Simulation summary

[r²SCAN+D3(BJ)] InS [F-43m]: average DOS within approximately ±0.2 eV of the Fermi level = 0.587 states/eV per atom, mean Fermi speed = 4.610 10⁵ m/s, energy relative to the R-3m phase = 397.0 meV/atom
[DFT (PBEsol)] Al6Ir4NbTa [I4/mmm]: elastic modulus C33 = 275.2 GPa, elastic modulus C44 = 139.3 GPa, Poisson's ratio from the Hill-averaged bulk and shear moduli = 0.269, longitudinal sound velocity vl (polycrystalline) = 5.544 km s⁻¹, polycrystalline shear wave velocity = 3.116 km s⁻¹, Debye temperature derived from elastic moduli = 424.7 K
[WC] BO4Sb [F-43m]: atomic volume = 19.0 Å³ per atom
[BLYP] BC3Ti4 [Cm] (remark: doubtful: it includes the strain energy of another functional's geometry): E_f = -0.51 eV atom⁻¹
[MACE-MPA-0 (machine-learned potential)] Ca3Pt2Au [P4/mmm]: bulk elastic modulus = 62 GPa
[DFT (r2SCAN)] Ba2O4Sc [I4/mmm] (remark: doubtful): electrical resistivity at 300 K = 78.2 micro-ohm cm
[DFT-LDA] HgMgSe2 [Pmc21] (remark: without LO-TO splitting): highest Γ-point phonon frequency = 293 cm-1
[DFT (r2SCAN)] LiCaSeCl [R3m]: calculated bandgap energy = 3.54 eV
[DFT-LDA] Al2MgSe4 [P-42m]: electron band mass = 0.23 mₑ
[PET-OMat-S+D3(BJ) (machine-learned potential)] AuSeCl [P-1]: E_f = -0.27 eV atom⁻¹
[DFT (r2SCAN)] HgLaMg2P3 [P63/mmc]: frequency of the lowest Γ-point optical mode (negative values denote imaginary frequencies) = 23.07 cm-1
[DFT (PBEsol)] trigonal BaSi2 [P-3m1], -1.5% biaxial strain in the (11-20) plane: electrical resistivity at 300 K = 26.5 micro-ohm cm
[r²SCAN+D3(BJ)] La4CuIn3 [Pmm2]: atomic volume = 30.5 Å³ per atom
[HSE03] FrPtF6 [R-3m], -1% biaxial strain in the (0001) plane (remark: doubtful: the cell isn't fully relaxed): calculated bandgap energy = 0.00 eV
[DFT (r2SCAN)] ClCuO2Sr2 [R-3m]: electron band mass = 0.67 mₑ
[DFT (r2SCAN)] CoMnNiPt [Pmmm], +0.75% (001) biaxial strain: atomic volume = 13.0 Å³ per atom